Compound & Symmetry & Method & Hydrostatic bulk modulus [GPa] & Universal anisotropy index \\
\hline
Mn$_3$Cr$_3$B$_8$ & Pmm2, No. 25 & r2SCAN & 236 & 0.10 \\